HSE06 ΔSCF on r²SCAN geometries run on amorphous InGaZnO4 of low density (4.75 g/cm³), In atom (with a share of the trapped electrons; neighbours O at 2.13, 2.15, 2.19, 2.22 and 2.46 Å; nearest metal Ga at 2.62 Å; 3.14 Å from the defect) at interstitial H (charge -1; as a hydroxyl; nearest metals Ga at 2.4 Å, Zn at 2.5 Å, In at 2.5 Å, Zn at 3.0 Å and In at 3.0 Å) (remark: not checked against measurements; a learned potential made the glass; it may ionize in a larger cell; metals trap two of the electrons, and in HSE06 such forms are almost never as stable as charge +1; without the cell's charged background, about 0.2 eV higher per unit of positive charge) finished: core-electron binding energy shift ΔCEBE of In 3d from the In mean in the defect-free film = -0.88 eV
ωB97M-V without VV10//ωB97X-D3(BJ) run on gaseous IrBr(CO)3, name: bromotricarbonyliridium finished: dipole moment μ = 2.59 D